Compound	Symmetry	System	Theory	Result
stannite Cu2ZnSnS4	-	Nb at the Cu position, sublattice concentration 1/10	r2SCAN meta-GGA	lattice constant a 5.449 Å; lattice constant c 10.97 Å; mean distance from the doped site to its 4 nearest neighbours 2.370 Å; change in volume per atom 2.767 %
cubic ZrTiMoIr	F-43m	-	r2SCAN meta-GGA	lattice constant a 6.412 Å
Mo2RhCo5	Amm2	Ta substituting for Mo (site 1 of 2), 1 in 8	DFT (PBEsol)	lattice constant a 4.091 Å; lattice constant b 5.159 Å; lattice constant c 8.837 Å; mean distance from the doped site to its 12 nearest neighbours 2.581 Å; change in volume per atom 0.487 %
orthorhombic Rb2SiAs2	Ibam	-	HSE06 hybrid DFT	lattice constant a 7.341 Å; lattice constant b 13.89 Å; lattice constant c 6.418 Å
monoclinic Mg2Cd5S5Se2	Cm	Cl at the S position (site 5 of 5), 20% Cl substitution	r2SCAN meta-GGA	lattice constant a 13.81 Å; lattice constant b 4.180 Å; lattice constant c 12.94 Å; mean distance from the doped site to its 4 nearest neighbours 2.796 Å; change in volume per atom 4.079 %
rhombohedral Cd3HgZn3Te7	R3m	vanadium at the Zn position (site 1 of 3), sublattice concentration 1/9	r2SCAN meta-GGA	lattice constant a 4.510 Å; lattice constant c 77.42 Å; mean distance from the doped site to its 4 nearest neighbours 2.770 Å; change in volume per atom 0.466 %
rhombohedral Sr2YSbO6	R-3	Hf at the Y position, 14.3% Hf substitution	r2SCAN meta-GGA	lattice constant a 5.867 Å; lattice constant c 14.16 Å; mean distance from the doped site to its 6 nearest neighbours 2.093 Å; change in volume per atom -0.182 %
tetragonal TiPd4	I4/m	-	r2SCAN meta-GGA	lattice constant a 6.226 Å; lattice constant c 3.845 Å
rhombohedral AgCu3	R-3m	-	r2SCAN meta-GGA	lattice constant a 2.670 Å; lattice constant c 50.85 Å; density 9.472 g/cm³; mean distance to the nearest neighbour 2.546 Å; shortest distance between two atoms 2.504 Å
tetragonal Fe2AlB2	P4/mbm	Pb at the Al position, sublattice concentration 1/6	r2SCAN meta-GGA	lattice constant a 5.625 Å; lattice constant c 2.902 Å; mean distance from the doped site to its 14 nearest neighbours 2.603 Å; change in volume per atom 4.348 %
orthorhombic MgGeN2	Pna21	Si at the Ge position, sublattice concentration 1/8	HSE06 hybrid DFT	lattice constant a 5.460 Å; lattice constant b 6.577 Å; lattice constant c 5.140 Å; mean distance from the doped site to its 4 nearest neighbours 1.759 Å; change in volume per atom -1.373 %
tetragonal ZnAl2Se4	P-42m	-	r2SCAN meta-GGA	lattice constant a 5.450 Å; lattice constant c 5.638 Å
monoclinic SbAlTe3	P21/m	-	r2SCAN meta-GGA	lattice constant a 8.263 Å; lattice constant b 4.081 Å; lattice constant c 11.01 Å; density 4.761 g/cm³; mean distance to the nearest neighbour 2.731 Å; β of the conventional cell 93.30 °
hexagonal YV6Sn6	P6/mmm	Bi at the Sn position (6-fold site), sublattice concentration 1/18	r2SCAN meta-GGA	lattice constant a 5.489 Å; lattice constant c 9.216 Å; mean distance from the doped site to its 6 nearest neighbours 2.812 Å; change in volume per atom 0.409 %
hexagonal RbCdCO3F	P-6c2	Cs at the Rb position, sublattice concentration 1/6	r2SCAN meta-GGA	lattice constant a 5.245 Å; lattice constant c 9.158 Å; mean distance from the doped site to its 9 nearest neighbours 3.037 Å; change in volume per atom 1.369 %
tetragonal NaAg2PS4	I-42m	As at the P position, sublattice concentration 1/4	r2SCAN meta-GGA	lattice constant a 6.156 Å; lattice constant c 9.591 Å; mean distance from the doped site to its 4 nearest neighbours 2.184 Å; change in volume per atom 1.187 %
rhombohedral HfTaNb2C4	R3m	-	r2SCAN meta-GGA	lattice constant a 3.191 Å; lattice constant c 31.27 Å
triclinic Cu4Ga3AlSe8	P1	-	DFT (PBEsol)	lattice constant a 5.566 Å; lattice constant b 6.789 Å; lattice constant c 10.39 Å
Pb4S3	C2/m	-	DFT (PBEsol)	lattice constant a 6.815 Å; lattice constant b 3.949 Å; lattice constant c 13.87 Å; density 8.343 g/cm³; mean distance to the nearest neighbour 2.890 Å; mean distance from S to its 6 nearest neighbours 2.920 Å
Ti5C4O	R-3m	N substituting for C (site 1 of 2), 1 in 16	r2SCAN meta-GGA	lattice constant a 3.053 Å; lattice constant c 37.41 Å; mean distance from the doped site to its 6 nearest neighbours 2.149 Å; change in volume per atom -0.378 %
rhombohedral InGaN2	R3m	-	r2SCAN meta-GGA	lattice constant a 3.360 Å; lattice constant c 16.59 Å
orthorhombic V5Ru6Si	Cmmm	-	r2SCAN meta-GGA	lattice constant a 4.177 Å; lattice constant b 12.73 Å; lattice constant c 5.923 Å; density 9.373 g/cm³; mean distance to the nearest neighbour 2.532 Å; shortest distance between two atoms 2.506 Å
Y4As3Te	P63/mmc	-	r2SCAN meta-GGA	lattice constant a 4.165 Å; lattice constant c 27.53 Å
triclinic CdZnTe2	P1	Al at the Zn position (site 1 of 3), sublattice concentration 1/6	r2SCAN meta-GGA	lattice constant a 4.568 Å; lattice constant b 7.303 Å; lattice constant c 11.79 Å; mean distance from the doped site to its 4 nearest neighbours 2.692 Å; change in volume per atom 1.190 %